amorphous InGaZnO4 (cooled at 3 K/ps), O atom (bonded to 1 In, 1 Ga and 2 Zn at 1.88 to 2.27 Å), defect-free, quenched sample 8; LAK on r2SCAN geometries (remark: such values missed their lab check; a learned potential made the glass; the sign means little, as η is near 1); ¹⁷O quadrupolar coupling constant C_Q: 3.58 MHz